Computed values

According to PBEsol (partly with r2SCAN force constants) + T-matrix, a H dopant on a N site in wurtzite gallium nitride (neutral, H relaxed off-center, resembling a vacancy-interstitial pair) (remark: not checked against measurements; from a small supercell, whose images affect the defect strongly) has a lowest frequency of resonant phonon scattering, identified from phase shifts, sharp or broad of 2.7 THz.

At the HSE06 (partly with r2SCAN force constants) + T-matrix level, a Hf dopant on a Zn site in wurtzite zinc oxide (No. 186) (defect charge of +2) (remark: not checked against measurements; the defect's scattering is probably a little low; a charged defect's resonance can depend on the cell's size; the change in the bonds probably reaches beyond the atoms calculated) shows a lowest frequency of resonant phonon scattering, identified from phase shifts, sharp or broad of 1.6 THz.

At the HSE06 (partly with r2SCAN force constants) + T-matrix level, a H dopant on a N site in cubic boron nitride (defect charge of +2) (remark: not checked against measurements; the defect's scattering is probably a little low; a charged defect's resonance can depend on the cell's size; from a small supercell, whose images affect the defect strongly; rough, as a distortion around the defect is nearly unstable) shows a lowest frequency of resonant phonon scattering, identified from phase shifts, sharp or broad of 11 THz.

At the PBEsol (partly with r2SCAN force constants) + T-matrix level, a Sb dopant on a P site in 3C-gallium phosphide (electrically neutral) (remark: not checked against measurements) shows a lowest frequency of resonant phonon scattering, identified from phase shifts, sharp or broad of 2.1 THz.

According to r2SCAN + T-matrix, an Y dopant on a C site in 4H-silicon carbide (No. 186) (4H, C(k) site, q = +2, 1 unpaired e⁻, off-center Y) (remark: not checked against measurements; the defect's scattering is probably a little low; a charged defect's resonance can depend on the cell's size; leaves out scattering by the defect's spin or reorientation) has a lowest frequency of resonant phonon scattering, identified from phase shifts, sharp or broad of 2.8 THz.

At the PBEsol (partly with r2SCAN force constants) + T-matrix level, an As dopant on an O site in α-alumina (electrically neutral, paramagnetic with 1 unpaired e⁻) (remark: not checked against measurements; leaves out scattering by the defect's spin or reorientation) shows a lowest frequency of resonant phonon scattering, identified from phase shifts, sharp or broad of 3.2 THz.

At the HSE06 (partly with r2SCAN force constants) + T-matrix level, O on C's site in C (Fd-3m) (charge -2) (remark: not checked against measurements; from a small supercell, whose images affect the defect strongly) shows a lowest frequency of resonant phonon scattering, identified from phase shifts, sharp or broad of 8.2 THz.

According to HSE06 (partly with r2SCAN force constants) + T-matrix, a Sb dopant on a B site in zinc blende boron phosphide (No. 216) (q = +1, spin S = 1/2) (remark: not checked against measurements; leaves out scattering by the defect's spin or reorientation; from a small supercell, whose images affect the defect strongly) has a lowest frequency of resonant phonon scattering, identified from phase shifts, sharp or broad of 2.9 THz.

According to PBEsol (partly with r2SCAN force constants) + T-matrix, a B dopant on a Sb site in zinc blende gallium antimonide (defect charge of -2) (remark: not checked against measurements; the defect's scattering is probably a little low; a charged defect's resonance can depend on the cell's size; the host's gap nearly or wholly closes in this functional) has a lowest frequency of resonant phonon scattering, identified from phase shifts, sharp or broad of 2.5 THz.

At the HSE06 (partly with r2SCAN force constants) + T-matrix level, a C dopant on an O site in monoclinic gallium oxide (O site with CN = 3 (two neighbors are tetrahedral Ga), charge 0, C off-center after relaxation) (remark: not checked against measurements) shows a lowest frequency of resonant phonon scattering, identified from phase shifts, sharp or broad of 5.8 THz.

According to PBEsol (partly with r2SCAN force constants) + T-matrix, a Sb dopant on an Al site in wurtzite aluminum nitride (electrically neutral) (remark: not checked against measurements) has a lowest frequency of resonant phonon scattering, identified from phase shifts, sharp or broad of 2.4 THz.

At the HSE06 (partly with r2SCAN force constants) + T-matrix level, Mo on B's site in cubic BAs (F-43m) (charge +1, 2 unpaired electrons) (remark: not checked against measurements; leaves out scattering by the defect's spin or reorientation; from a small supercell, whose images affect the defect strongly) shows a lowest frequency of resonant phonon scattering, identified from phase shifts, sharp or broad of 2.5 THz.

At the r2SCAN + T-matrix level, a Pt dopant on a Zn site in indium gallium zinc oxide (No. 160) (ordered cell, defect charge +2, 2S = 2) (remark: not checked against measurements; the defect's scattering is probably a little low; a charged defect's resonance can depend on the cell's size; leaves out scattering by the defect's spin or reorientation; the real, disordered material conducts heat much less well) shows a lowest frequency of resonant phonon scattering, identified from phase shifts, sharp or broad of 1.2 THz.

At the r2SCAN + T-matrix level, substitutional W in diamond cubic silicon (q = -1, spin S = 1/2) (remark: not checked against measurements; leaves out scattering by the defect's spin or reorientation; sensitive to a small gap between the defect's levels) shows a lowest frequency of resonant phonon scattering, identified from phase shifts, sharp or broad of 2.2 THz.

At the HSE06 (partly with r2SCAN force constants) + T-matrix level, Pt on Ga's site in zinc-blende GaAs (F-43m) (charge -1) (remark: not checked against measurements; the defect's scattering is probably a little low; a charged defect's resonance can depend on the cell's size; rough, as its electronic state depends on the k-points; the force constants are rough) shows a lowest frequency of resonant phonon scattering, identified from phase shifts, sharp or broad of 1.2 THz.

At the r2SCAN + T-matrix level, C in an interstitial position in magnesium oxide (No. 225) (defect charge of +4) (remark: not checked against measurements; the defect's scattering is probably a little low; a charged defect's resonance can depend on the cell's size) shows a lowest frequency of resonant phonon scattering, identified from phase shifts, sharp or broad of 4.5 THz.